First-principles data

Q: What does BEEF-vdW + harmonic transition-state theory on rescaled rev-vdW-DF2 geometries and vibrations give for out-diffusion of hydrogen at the (100) face of tungsten (1.2 H/nm², subsurface (≤ 2.15 Å deep) → surface, most stable site of each, w/o tunneling) (remark: the same calculation in rev-vdW-DF2 missed its lab check; almost no barrier, so only a formal rate)?
A: The log10 k (k in s⁻¹) at 200 °C is 13.0, the log10 k (k in s⁻¹) at 300 °C is 13.1 and the log10 k (k in s⁻¹) at 400 °C is 13.1.

Task: estimate the DFT-PBEsol result for the band of the bend of OH bonded to Ga and In (mixed with the bend of OH bonded to two Zn; the 3rd highest in wavenumber of 4 such; one mode per cell) at the reacting site before the step O-H* + MoO2Cl2 → O-MoO2Cl* + HCl on a-InGaZnO4 with 6.9 surface OH sites per nm² (1.2 nm² surface cell) (remark: not checked against measurements; one small patch, and a learned potential made the glass; rough, from few k-points).
Answer: absolute IR intensity A per cell (E ∥ surface, both directions summed) 80 km/mol